Simulation summary

Ag3PtAu4Al8 (space group P1, No. 1) | PBEsol (remark: doubtful: the cell and its end members may not have kept one structure) | energy of mixing from AgAuAl2 and PtAuAl2 in the P-1 structure: 1.811 meV/atom
AgPt3Au4Al8 (space group P1) | PET-OMat-S (machine-learned potential) (remark: doubtful: the cell and its end members may not have kept one structure) | energy of mixing from AgAuAl2 and PtAuAl2 in the P-1 structure: -6.155 meV/atom